Within PBEsol, monoclinic RbTaOI₄ in C2 (remark: doubtful) is found to have a CBM effective mass of 1.19 m0.